Relaxed structures from a DFT study of an O vacancy near the interface of HfO2/SiO2 on Si(001)

They can include metastable forms and reference structures, such as a clean host or a free molecule. Learned potentials proposed many of the starting structures, and made any amorphous part.

A periodic cell (H8Hf66O259Si244), relaxed in HSE06:
577
Lattice="10.8885 10.8885 0 -10.8885 10.8885 0 1.0762 -0.3654 37.9438" pbc="T T T"
O 2.863 13.61 0.146
O -2.567 8.11 0.209
O -8.031 13.612 0.155
O -2.573 19 0.203
Si -1.423 9.262 0.261
Si -6.855 14.737 0.286
Si 4.038 14.735 0.285
Si 2.004 17.929 0.345
Si -1.437 20.16 0.25
Si 1.601 1.723 0.419
Si 2.008 7.05 0.371
Si -6.786 9.377 0.413
Si 4.105 9.388 0.425
Si 1.596 12.623 0.415
Si -3.684 6.97 0.498
Si -3.691 17.862 0.5
Si -1.708 3.57 0.62
Si -3.367 12.7 0.57
Si 7.509 12.682 0.584
Si -1.699 14.474 0.618
Si 0.246 8.145 1.543
Si 0.244 19.035 1.521
Si -8.056 10.934 1.614
Si 2.826 10.943 1.616
Si 3.028 5.459 1.714
Si -5.255 8.191 1.74
Si 5.633 8.195 1.749
Si -2.406 10.907 1.703
Si 8.482 10.901 1.718
Si -5.212 13.668 1.653
Si 5.673 13.668 1.661
Si 3.025 16.348 1.704
Si -2.576 5.383 1.801
Si -2.577 16.278 1.8
Si 0.106 2.758 1.853
Si 0.106 13.653 1.856
Si -1.099 6.793 2.992
Si -9.362 9.527 2.984
Si 1.528 9.533 2.992
Si -3.855 9.572 3.036
Si 7.033 9.571 3.047
Si -6.613 12.263 2.968
Si 4.27 12.266 2.974
Si -1.098 17.688 2.984
Si 1.562 4.156 3.063
Si -6.55 6.798 3.115
Si 4.341 6.799 3.123
Si 1.564 15.049 3.062
Si -1.102 1.289 3.188
Si -3.963 4.107 3.156
Si -1.104 12.179 3.183
Si -3.963 14.996 3.152
Si -2.539 2.706 4.43
Si 0.214 5.487 4.434
Si -7.979 8.188 4.373
Si -2.484 8.165 4.359
Si 2.911 8.19 4.378
Si -5.257 10.914 4.375
Si 5.629 10.916 4.379
Si -7.957 13.624 4.367
Si -2.539 13.596 4.426
Si 2.929 13.629 4.371
Si 0.214 16.381 4.429
Si -2.481 19.053 4.363
Si -5.248 5.467 4.527
Si -10.629 10.831 4.485
Si 0.256 10.835 4.487
Si -5.245 16.354 4.529
Si -6.604 9.542 5.747
Si -1.156 4.09 5.763
Si 4.252 4.079 5.792
Si -3.832 6.836 5.791
Si 1.568 6.844 5.771
Si -1.153 9.496 5.784
Si 4.285 9.543 5.752
Si -9.281 12.257 5.775
Si -3.906 12.251 5.769
Si 1.605 12.26 5.777
Si 6.981 12.252 5.772
Si -1.155 14.981 5.759
Si 4.252 14.969 5.795
Si -3.83 17.723 5.793
Si 1.568 17.734 5.77
Si -1.151 20.384 5.786
Si 0.214 2.725 7.119
Si 2.91 5.471 7.123
Si -5.228 8.191 7.124
Si 5.662 8.19 7.125
Si -7.936 10.905 7.148
Si -2.526 10.885 7.101
Si 2.951 10.906 7.149
Si 8.363 10.885 7.102
Si -5.251 13.616 7.128
Si 0.213 13.617 7.119
Si 5.637 13.618 7.13
Si 2.909 16.361 7.124
Si -2.497 5.449 7.151
Si 0.206 8.158 7.154
Si -2.495 16.336 7.152
Si 0.207 19.046 7.155
Si -1.172 1.361 8.462
Si -3.889 4.083 8.485
Si 1.561 4.113 8.476
Si -6.594 6.81 8.477
Si -1.146 6.806 8.524
Si 4.295 6.809 8.477
Si -9.317 9.529 8.486
Si -3.862 9.547 8.488
Si 1.57 9.529 8.485
Si 7.027 9.546 8.489
Si -6.574 12.266 8.511
Si -1.173 12.251 8.461
Si 4.313 12.267 8.512
Si -3.889 14.97 8.485
Si 1.56 15.003 8.477
Si -1.144 17.694 8.525
Si 2.953 2.784 9.823
Si -5.241 5.446 9.848
Si 5.648 5.446 9.848
Si -7.936 8.181 9.845
Si 2.952 8.181 9.844
Si 0.168 10.869 9.814
Si 11.057 10.868 9.815
Si -2.541 13.596 9.841
Si 8.349 13.596 9.841
Si 2.952 13.673 9.824
Si 0.21 5.441 9.871
Si -2.523 8.177 9.864
Si 8.366 8.176 9.865
Si -5.194 10.912 9.857
Si 5.694 10.912 9.857
Si 0.21 16.33 9.873
Si 1.562 1.378 11.057
Si 1.561 12.267 11.058
Si -1.202 4.084 11.181
Si -3.902 6.817 11.204
Si 1.586 6.82 11.202
Si 6.987 6.816 11.206
Si -6.533 9.533 11.184
Si -1.183 9.539 11.249
Si 4.356 9.533 11.184
Si 9.706 9.538 11.25
Si -1.203 14.973 11.182
Si 1.585 17.709 11.204
Si 4.315 4.105 11.257
Si -3.862 12.247 11.273
Si 7.027 12.247 11.273
Si 4.315 14.994 11.257
Si 0.175 2.654 12.416
Si -7.921 10.973 12.386
Si 2.967 10.973 12.386
Si 0.173 13.542 12.418
Si -2.551 5.464 12.556
Si 2.965 5.518 12.592
Si -5.207 8.18 12.62
Si 0.22 8.174 12.561
Si 5.682 8.18 12.62
Si -5.212 13.619 12.643
Si 5.676 13.619 12.642
Si -2.551 16.351 12.559
Si 2.965 16.406 12.592
Si 0.219 19.062 12.563
Si -2.558 10.849 12.683
Si 8.331 10.849 12.682
Si 1.531 4.043 13.69
Si -9.22 9.605 13.727
Si 1.668 9.604 13.727
Si 1.53 14.932 13.691
Si -1.159 6.817 13.911
Si -6.611 12.203 13.912
Si -1.103 12.21 13.91
Si 4.277 12.204 13.912
Si 9.787 12.211 13.909
Si -1.159 17.705 13.914
Si -6.636 6.923 14.036
Si 4.252 6.923 14.036
Si -3.877 15.012 14.009
Si 7.012 15.013 14.005
Si -3.884 9.479 14.136
Si 7.006 9.479 14.137
Si 0.043 5.18 15.046
Si 0.043 16.067 15.049
Si 0.563 0.186 15.146
Si 2.62 2.52 15.051
Si 0.562 11.074 15.145
Si 2.619 13.409 15.051
Si -2.164 2.968 15.166
Si -7.609 8.779 15.202
Si 3.28 8.781 15.202
Si -5.791 10.404 15.213
Si 5.099 10.405 15.213
Si -2.165 13.855 15.17
Si -5.033 5.767 15.299
Si 5.855 5.768 15.301
Si -2.646 7.844 15.45
Si 8.243 7.845 15.453
O 1.562 1.397 15.583
O -1.051 4.084 15.644
O 1.562 12.284 15.582
O -1.051 14.972 15.646
O -3.825 6.765 15.751
O 7.063 6.766 15.752
H 0.827 5.803 16.134
H 0.826 16.69 16.137
O 3.044 3.331 16.392
O 3.04 14.22 16.393
O 0.321 10.254 16.547
O -2.717 13.087 16.502
O 8.169 13.089 16.496
O 0.322 21.142 16.547
H -5.512 10.831 16.614
H 5.377 10.832 16.613
O 5.127 5.404 16.712
O 2.501 8.668 16.673
O 5.128 16.287 16.708
O 2.498 19.551 16.671
O -1.974 8.1 16.936
O -1.975 18.987 16.94
Si 1.294 9.374 17.52
Si 1.294 20.261 17.52
Si 2.582 3.393 17.94
Si 2.581 14.282 17.942
O -4.42 14.431 17.893
O 6.467 14.427 17.896
O -0.847 5.931 17.982
Si -3.028 13.613 17.999
Si 7.861 13.611 17.994
O -0.847 16.821 17.989
O 1.065 3.998 18.066
Si 5.314 4.647 18.116
O 1.065 14.887 18.072
Si 5.313 15.534 18.114
Si -1.092 7.519 18.18
O 0.345 8.258 18.202
Si -1.094 18.409 18.185
O 0.343 19.15 18.206
O -1.67 3.493 18.472
O -1.67 14.383 18.476
O 3.823 4.216 18.615
Si -0.391 4.509 18.632
O -8.229 12.802 18.558
O 2.659 12.802 18.559
O 3.822 15.104 18.614
Si -0.391 15.399 18.64
O -8.916 10.273 18.679
O 1.966 10.274 18.683
O -3.419 12.4 18.966
O 7.475 12.393 18.957
O -4.946 5.567 19.288
O 5.944 5.566 19.292
Si -8.826 11.66 19.512
Si 2.06 11.662 19.515
O -1.861 7.766 19.616
O -1.862 18.654 19.621
O 0.558 1.27 19.884
O 0.556 12.165 19.888
O -4.227 10.092 19.979
O 6.664 10.086 19.973
O -0.181 4.742 20.205
Si 7.531 11.444 20.248
O -0.182 15.63 20.212
Si -3.359 11.449 20.256
O -1.767 11.159 20.458
O 9.123 11.151 20.452
Si -4.513 5.197 20.805
Si -4.509 16.084 20.809
O -7.96 11.497 20.859
O 2.926 11.497 20.862
Si -0.5 1.038 21.055
O -3.073 4.545 21.091
Si -0.5 11.933 21.06
O -3.07 15.43 21.095
Si -1.687 8 21.213
Si -1.692 18.887 21.221
Hf -4.895 8.81 21.301
Hf 5.995 8.808 21.296
O -5.616 15.063 21.444
O 5.267 15.065 21.438
O -4.518 6.673 21.497
O 6.372 6.67 21.504
O -0.53 8.96 21.611
O -3.824 12.112 21.644
O 7.065 12.111 21.634
O -0.533 19.843 21.621
O 3.245 5.778 21.672
O 3.242 16.668 21.673
Hf -1.178 4.475 21.82
Hf -1.177 15.367 21.83
O -0.856 2.424 21.894
O -6.741 8.247 21.875
O 4.152 8.245 21.885
O -0.855 13.316 21.904
O -3.035 8.567 22.03
O 7.849 8.568 22.036
O -1.571 6.587 22.059
O -1.578 17.474 22.066
O 2.848 3.167 22.177
Si 3.882 4.389 22.2
O 1.557 7.723 22.153
O 2.842 14.056 22.176
Si 3.877 15.277 22.198
O 1.554 18.61 22.159
O 0.155 0.29 22.336
O 0.158 11.184 22.339
Si 3.015 7.206 22.375
Si 3.015 18.098 22.374
O -5.475 10.271 22.585
O 5.414 10.271 22.576
Hf -7.756 11.942 22.773
Hf 3.131 11.946 22.776
O 0.385 4.816 23.148
Hf 0.698 9.253 23.129
Hf 0.697 20.137 23.137
O 0.387 15.71 23.16
Hf -3.31 6.653 23.317
O -8.295 9.978 23.283
O 2.595 9.979 23.283
Hf -3.313 17.537 23.329
Hf -4.312 11.75 23.533
Hf 6.572 11.752 23.523
O -6.003 12.835 23.582
O 4.885 12.841 23.575
O 1.582 1.835 23.721
O 1.585 12.727 23.734
O -4.418 5.029 23.814
O -4.422 15.914 23.834
Hf -0.454 1.558 23.948
O 3.835 4.621 23.853
O -2.035 4.883 23.941
O 3.834 15.509 23.852
O 3.346 7.228 24.047
O -5.007 7.629 24.038
O 5.877 7.621 24.049
Hf -0.454 12.45 23.957
O -2.485 12.887 24.01
O 8.403 12.886 24
O -2.037 15.768 23.951
O 3.35 18.121 24.047
Hf -6.449 9.213 24.134
Hf 4.443 9.209 24.126
Hf 1.841 3.845 24.179
Hf 1.84 14.737 24.188
Hf -0.465 6.049 24.724
O 0.572 7.845 24.66
O -0.249 10.627 24.736
O 10.638 10.629 24.738
Hf -0.47 16.935 24.744
O 0.573 18.731 24.671
O -2.161 7.457 24.777
O -2.165 18.336 24.791
O -4.677 10.17 24.906
O 6.222 10.168 24.892
Hf 5.038 5.933 24.999
Hf -3.397 14.511 25.022
Hf 7.498 14.513 25.008
Hf 5.045 16.824 24.981
O -7.185 11.23 25.079
O 3.71 11.239 25.072
O 0.112 3.075 25.261
O 0.114 13.969 25.268
O 1.371 5.499 25.453
O -4.318 12.579 25.535
O 6.571 12.579 25.527
O 1.372 16.387 25.471
Hf -6.357 13.085 25.717
Hf 4.537 13.095 25.716
O 2.709 3.019 25.893
O 2.712 13.917 25.913
O -5.314 14.908 25.938
O 5.59 14.914 25.912
Hf 2.151 7.331 26.01
O -7.18 8.788 26.037
O 3.704 8.788 26.024
Hf 2.161 18.215 26.021
O -4.185 6.281 26.321
O 6.689 6.285 26.34
O 3.746 6.039 26.513
O -2.289 9.784 26.524
O 8.618 9.764 26.536
O 3.763 16.923 26.503
O -1.103 6.009 26.6
O -1.112 16.896 26.618
Hf 6.837 10.653 26.75
Hf -2.589 7.596 26.777
Hf 8.306 7.578 26.8
Hf -0.367 10.438 26.789
Hf 10.534 10.441 26.795
Hf -4.076 10.658 26.768
O 1.458 0.784 26.864
O -2.901 3.761 26.905
O 1.28 9.134 26.873
Hf -7.868 10.482 26.925
Hf 3.018 10.485 26.91
O 1.455 11.675 26.874
O -2.914 14.656 26.917
O 1.278 20.014 26.887
O -0.962 12.354 27.042
O -0.96 1.466 27.051
Hf 0.932 2.721 27.161
Hf 0.933 13.613 27.169
O -6.197 11.792 27.357
O 4.688 11.796 27.35
O -4.385 8.831 27.573
O 6.491 8.85 27.57
Hf -4.372 4.926 27.885
Hf -4.378 15.824 27.912
O -0.913 7.949 28.01
O 1.929 6.907 28.068
O 1.977 17.808 28.08
O -0.918 18.809 28.067
O -0.506 3.922 28.205
O -3.636 12.046 28.193
O 7.254 12.037 28.182
O -0.512 14.803 28.191
O 2.244 3.785 28.32
Hf -2.023 13.392 28.382
Hf 8.865 13.394 28.384
O 4.914 14.567 28.423
O 2.211 14.698 28.36
Hf 3.37 5.48 28.496
O -2.86 6.186 28.542
O -5.972 14.585 28.492
Hf 3.394 16.35 28.485
O -2.878 17.083 28.553
Hf -0.931 5.871 28.736
O -5.656 6.401 28.837
Hf -0.949 16.724 28.786
O 5.2 6.419 28.853
O -8.135 9.746 28.898
O 2.774 9.727 28.874
O -0.27 10.337 28.868
O 10.625 10.331 28.87
Hf 0.83 8.523 28.975
Hf 0.828 19.39 28.986
Hf -5.275 12.803 29.234
Hf 5.576 12.772 29.194
O 0.914 1.872 29.373
Hf -5.125 8.333 29.396
Hf 5.746 8.358 29.392
O 0.902 12.779 29.387
O -3.566 14.387 29.427
O 7.292 14.366 29.412
O -5.48 10.48 29.66
O 5.385 10.517 29.663
O -7.148 12.414 29.909
O 3.702 12.429 29.899
O 0.159 6.954 30.111
O 0.218 17.777 30.116
Hf 2.35 2.977 30.205
Hf 2.314 13.884 30.245
O -1.621 12.758 30.262
O 9.256 12.757 30.271
O 2.872 5.114 30.375
O -3.524 8.225 30.393
O 7.351 8.235 30.383
O 3.041 15.975 30.391
Hf -7.265 10.387 30.528
Hf 3.587 10.394 30.529
Hf -0.011 11.378 30.584
Hf 10.882 11.367 30.589
O -1.315 15.593 30.731
O -1.347 4.639 30.77
O -6.503 8.472 30.9
O 4.404 8.515 30.908
O 0.908 9.367 30.881
O 0.836 20.206 30.904
O 5.858 13.362 31.24
O -5.001 13.38 31.258
Hf 7.927 14.132 31.398
Hf -2.864 14.186 31.418
O 1.94 0.831 31.599
O 1.924 11.775 31.624
O 1.068 3.684 31.682
O 1.093 14.82 31.695
Si 7.694 8.41 31.948
O 3.525 3.395 32.05
Si -0.302 4.493 31.982
Si -3.187 8.425 31.957
Si -0.268 15.747 32.022
O -3.831 4.923 32.094
Hf 0.264 7.87 32.137
O 3.514 14.199 32.096
O -3.814 15.83 32.091
Hf 0.238 18.67 32.121
O -1.73 7.858 32.212
O -1.742 18.708 32.188
O 2.394 7.214 32.254
O -3.432 9.971 32.337
O 7.477 9.955 32.337
O -1.007 10.962 32.274
O 9.883 11.009 32.296
O 2.344 18.044 32.264
Hf 2.525 5.191 32.463
Si 4.853 13.421 32.52
Si -6.046 13.489 32.504
Hf 2.687 16.04 32.464
O 0.352 5.818 32.613
O -3.007 12.634 32.634
O 7.81 12.604 32.643
O -7.687 9.841 32.712
O 3.152 9.832 32.697
O -4.402 7.595 32.764
O 6.491 7.599 32.77
O 4.72 5.959 32.943
Si 8.414 11.147 32.94
Si -2.468 11.153 32.928
O 4.262 11.947 32.879
O -6.644 12.009 32.863
Hf -6.89 7.966 32.952
Hf 4.044 7.965 32.959
Si -8.153 11.37 32.993
Si 2.722 11.359 33.003
O 4.724 16.828 32.978
O -1.107 3.592 33.099
Si -4.502 5.95 33.106
Si 6.368 5.945 33.101
O -1.069 14.625 33.056
O 0.295 8.707 33.934
O -5.465 14.198 33.85
O 5.436 14.158 33.852
O 0.284 19.505 33.923
O 1.916 0.788 34.311
O 1.919 11.682 34.326
O 2.437 5.213 34.423
O 2.277 16.134 34.386
O -3.7 5.847 34.518
O -2.617 10.976 34.549
O -3.727 16.729 34.523
O 8.264 10.962 34.561
Si -0.892 14.379 34.699
Si -0.902 3.434 34.756
O 3.412 7.629 34.818
O 3.347 18.503 34.795
O 0.621 2.879 35.106
O 0.618 13.792 35.084
O -2.081 13.427 35.205
O 3.489 2.519 35.339
O -1.262 4.904 35.308
O -1.629 7.457 35.257
O 3.479 13.435 35.333
O 8.792 13.393 35.277
O -1.265 15.824 35.321
O -1.679 18.363 35.263
Si 2.444 6.465 35.441
Si -0.135 8.134 35.368
Si -5.776 13.68 35.378
Si 5.109 13.663 35.388
Si 2.368 17.357 35.44
Si -0.181 19.02 35.379
Si 1.957 1.947 35.456
Si -2.405 6.058 35.49
Si -3.053 12.169 35.544
O 6.198 12.444 35.538
O -4.67 12.476 35.515
Si 1.943 12.86 35.45
Si -2.436 16.95 35.494
Si 7.813 12.129 35.578
O 0.938 6.986 35.735
O 0.887 17.889 35.818
O -0.087 9.213 36.611
O -5.462 14.682 36.627
O 5.437 14.675 36.624
O -0.133 20.13 36.596
O 1.875 1.245 36.912
O 2.87 5.903 36.906
O 1.864 12.164 36.911
O 2.864 16.778 36.877
O -3.033 5.999 36.984
O -2.706 11.73 37.048
O -3.056 16.889 36.992
O 8.15 11.677 37.079
H -0.158 3.628 37.232
H -5.06 9.589 37.15
H 5.829 9.594 37.158
H -0.147 14.526 37.229
O -6.79 7.881 37.873
O 4.098 7.893 37.898
